| Formula | Functional | Remark | Result |
|---|---|---|---|
| SnO2(100) deposited on Ca3SnO(100) | r2SCAN+rVV10 with HSE06 band edges | - | hole barrier from the film into the substrate -4.19 eV; electron barrier from the substrate into the film -1.58 eV |
| zirconium in copper at 900 K | DFT (r2SCAN) | - | grain boundary segregation free energy -0.986 eV; GB segregation energy at the energetically preferred site -1.22 eV; volume misfit of the solute atom 11.8 Å³ |
| InSb(111)A on TiS2(0001) | r2SCAN+rVV10 | - | work of separation per unit area 0.545 J/m2; minimum interfacial distance 2.75 Å; interface dipole potential -1.76 eV |
| RbHoSe2(11-20) on NaInSe2(10-11) | r2SCAN+rVV10 | - | work of separation per unit area 0.678 J/m2; minimum interfacial distance 2.72 Å; interface dipole potential 0.218 eV |
| SrSn(010) on Li2CN2(100), lattice match 2 | r2SCAN+rVV10 | this method failed a lab check: work of separation | work of separation per unit area 0.398 J/m2 |
| GaO2H(100) on KCl(100) | r2SCAN+rVV10 | - | work of separation per unit area 0.409 J/m2; minimum interfacial distance 2.67 Å; interface dipole potential 0.570 eV |
| amorphous Al0.6Si0.4O1.03N0.44–4H-SiC interface | r2SCAN with hybrid band edges | a learned potential made the glass; this method failed a lab check: barrier for electrons | electron barrier height 1.17 eV |
| Y5Si3(0001) on Au(111) | r2SCAN+rVV10 | - | work of separation per unit area 3.22 J/m2; minimum interfacial distance 2.45 Å; work function difference (film minus the substrate) -2.83 eV |